Calculations on the point defect Ba$_\text{Sr}$ (14-fold site) in hexagonal Sr$_{5}$Al$_{6}$ (#187) (1 in 20) with r²SCAN yield a substitutional energy of 0.10 eV.
Calculations on the point defect Zr$_\text{La}$ in tetragonal LaRuFeP$_{2}$ (#119) (1 in 5) with r²SCAN yield a substitutional energy of 1.94 eV.
Calculations on the point defect Au$_\text{Ag}$ in tetragonal AgCuCdGeSe$_{4}$ (#82) (1 in 4) with vdW-DF (remark: doubtful: it includes the strain energy of another functional's geometry) yield a substitutional energy of 0.67 eV.
Calculations on Cd substituting for Al in B2 PdAl (Pm-3m) (1 in 16) with optB88-vdW (remark: doubtful: it includes the strain energy of another functional's geometry) yield a substitutional energy of 0.91 eV.
With r²SCAN+D3(BJ), we obtain for the point defect Nb$_\text{Mo}$ (next to 2 S, 3 Se and 1 Te) in monoclinic Mo$_{4}$S$_{2}$Se$_{5}$Te (#6) (1 in 16) a substitutional energy of -0.73 eV.
Calculations on Cu substituting for Rh (site 1 of 2) in NbRh (Pmma) (1 in 12) with PET-MAD-S 1.6 (machine-learned potential) yield a substitutional energy of 1.02 eV.
With PET-OMat-S+D3(BJ) (machine-learned potential), we obtain for Bi substituting for Sb (6-fold site) in LaSb5O12 (R-3m) (1 in 10) a substitutional energy of 2.57 eV.
With GGA-PBEsol, we obtain for the point defect Zr$_\text{Fe}$ in L12 FePt$_{3}$ (#221) (1 in 8) (remark: not the ground state) a substitutional energy of -3.31 eV.
Calculations on the point defect Cu$_\text{Zn}$ in hexagonal BaYZn$_{2}$Ge$_{2}$ (#194) (1 in 12) with MACE-MPA-0 (machine-learned potential) yield a substitutional energy of -0.04 eV.
With HSE, we obtain for the point defect P$_\text{Sb}$ in cubic ThRhSb (#216) (1 in 8) (remark: doubtful: it includes the strain energy of another functional's geometry) a substitutional energy of 0.52 eV.
With GGA-PBEsol, we obtain for the point defect S$_\text{Se}$ (site 2 of 3) in triclinic Tl$_{2}$GeSe$_{3}$ (#2) (1 in 18) a substitutional energy of -0.09 eV.
Calculations on the point defect As$_\text{Se}$ (site 4 of 5) in monoclinic Hf$_{4}$S$_{2}$Se$_{5}$Te (#6) (1 in 20) with rVV10 yield a substitutional energy of 1.91 eV.